Compound; System; Method; Remark; Saddle-point energy relative to the neutral site and NH3 at infinite separation [eV]; Final-state energy on the reaction path, measured from the unreacted neutral site and isolated NH3 [eV]
regular Si-Si bond near the SiO2/relaxed Si0.25Ge0.75(001) interface; 0.7 Å into the Si0.25Ge0.75 from interface 2, total charge 0, reaction: Si-Si + NH3 → Si-NH2 + H-Si; r2SCAN; "one path at one site in one model; an end point may not be fully relaxed; not checked against measurements"; 2.34; 0.23